| Crystal | Space group | Case | Method | Remark | E_ads^RPA(CO) [eV] |
|---|---|---|---|---|---|
| Nb5Ge3C(10-10) | No. 193 | sites: 2 | RPA, on RPBE's structures | - | -1.60 |
| LaRu2C2(111) | No. 70 | - | RPA, on RPBE's structures | - | -1.30 |
| MgRhSn2 | Cmcm | (111) surface, sites: 2 | RPA, on RPBE's structures | - | -0.67 |
| Ni2ZnGe3 | R3m | (0001) surface, sites: 2 | RPA, on RPBE's structures | - | -0.70 |
| SrIr4Al2Si2(001) | No. 123 | sites: 2 | RPA, on RPBE's structures | - | -0.49 |
| Ba2PdGeSi2(111) | No. 25 | sites: 2 | RPA, on RPBE's structures | - | -0.71 |
| IrPdSn2(10-10) | No. 164 | sites: 2 | RPA, on RPBE's structures | - | -1.22 |
| TiZn2Al | P4/mmm | (111) surface, sites: 2 | RPA, on RPBE's structures | - | -1.27 |
| HfZrCN(110) | No. 123 | sites: 2 | RPA, on RPBE's structures | - | -0.41 |
| CrIrAu(001) | No. 129 | sites: 2 | RPA, on RPBE's structures | - | -0.23 |
| HfPd5Bi2(001) | No. 139 | sites: 2 | RPA, on RPBE's structures | - | -0.05 |
| Pt3Te8(10-11) | No. 148 | - | RPA, on RPBE's structures | relaxed again to a volume 8% larger than its try's | -0.35 |
| Nb4MoGe3(110) | No. 140 | - | RPA, on RPBE's structures | - | -2.56 |
| Mg2TaIr2(001) | No. 139 | sites: 2 | RPA, on RPBE's structures | - | -0.12 |
| TiRh3Al2(001) | No. 67 | sites: 2 | RPA, on RPBE's structures | - | -0.91 |
| Rh5Pd3Sn2(0001) | No. 166 | sites: 2 | RPA, on RPBE's structures | - | -0.99 |